We ran PBEsol on Ba2CaSnS4 (space group P2/m) and found that its enthalpy of formation is -1.71 eV atom⁻¹.